Simulation summary

DFT-r2SCAN predicts that Ho2ZnS4 (space group Pnma) has a G of 31 GPa and a Young's modulus of 82 GPa.
r2SCAN+rVV10 gives Ta6W5Rh (space group Immm) a G of 109 GPa and a Young's modulus of 288 GPa.
DFT-r2SCAN predicts that GeLaTi (space group P4/nmm, tetragonal) has a G of 41 GPa and a Young's modulus of 101 GPa.
DFT-r2SCAN gives Ti3Pd5 (space group P4/mmm) a G of 48 GPa and a Young's modulus of 131 GPa.
DFT-r2SCAN gives AgPd6Ta (space group P4/mmm, tetragonal) a G of 64 GPa and a Young's modulus of 172 GPa.
DFT-r2SCAN predicts that AsCdPt5 (space group P4/mmm, tetragonal) has a G of 64 GPa and a Young's modulus of 173 GPa.
DFT-PBEsol gives AlGe3Y2 (space group Pnma, orthorhombic) a G of 46 GPa and a Young's modulus of 115 GPa.
DFT-r2SCAN gives InO3Rb3 (space group P21/c, monoclinic) a G of 12 GPa and a Young's modulus of 32 GPa.
DFT-r2SCAN gives Ba2La3Ti3NbO15 (space group P3c1) a G of 64 GPa and a Young's modulus of 167 GPa.
r2SCAN+rVV10 predicts that La5Mo2O12 (space group C2/m, monoclinic) has a G of 59 GPa and a Young's modulus of 156 GPa.
DFT-r2SCAN predicts that BaS2Zn (space group Pnma, orthorhombic) has a G of 27 GPa and a Young's modulus of 70 GPa.
DFT-r2SCAN gives Pb2HfF8 (space group C2/m) a G of 13 GPa and a Young's modulus of 36 GPa.
DFT-r2SCAN predicts that Gd2Zr2N3 (space group C2/m) has a G of 99 GPa and a Young's modulus of 245 GPa.
DFT-r2SCAN predicts that Al8Fe4Sc (space group I4/mmm, tetragonal) has a G of 90 GPa and a Young's modulus of 218 GPa.
DFT-r2SCAN predicts that NbO48Sc7W12 (space group P1, triclinic) has a G of 25 GPa and a Young's modulus of 61 GPa.
r2SCAN+U gives BaMg2O8V2 (space group I41/acd, tetragonal) a G of 54 GPa and a Young's modulus of 135 GPa.
r2SCAN+rVV10 gives BiBr48Er7Na24 (space group P-1, triclinic) a G of 10 GPa and a Young's modulus of 27 GPa.
DFT-r2SCAN predicts that In3Sc2 (space group P4/m, tetragonal) has a G of 42 GPa and a Young's modulus of 104 GPa.
DFT-r2SCAN gives O6ReSb (space group R-3, rhombohedral) a G of 93 GPa and a Young's modulus of 194 GPa.
DFT-r2SCAN predicts that Al4MnPt2 (space group R-3m, rhombohedral) has a G of 73 GPa and a Young's modulus of 189 GPa.
DFT-r2SCAN predicts that Mg4O16Ti5Zr (space group P1, triclinic) has a G of 64 GPa and a Young's modulus of 163 GPa.
DFT-r2SCAN predicts that Al2Ga2O8Si (space group C2/m, monoclinic) has a G of 108 GPa and a Young's modulus of 273 GPa.
DFT-r2SCAN gives BaMn2Ru4O11 (space group C2/c) a G of 77 GPa and a Young's modulus of 202 GPa.
r2SCAN+U gives CuW7(P2O7)8 (space group P-1) a G of 42 GPa and a Young's modulus of 102 GPa.